rVV10 gives In<sub>2</sub>SSb<sub>2</sub>Se<sub>2</sub>Te<sub>3</sub> (Pm) (remark: doubtful: the cell and its end members may not have kept one structure) an energy of mixing from InSbS2Se and InSbTe2Se in the P21/m structure of 24.48 meV/atom.